Calculations on Ba<sub>2</sub>Cu<sub>2</sub>Cd<sub>2</sub>S<sub>5</sub> in C2/m with GGA-PBEsol yield an average electron effective mass of 0.24 m₀.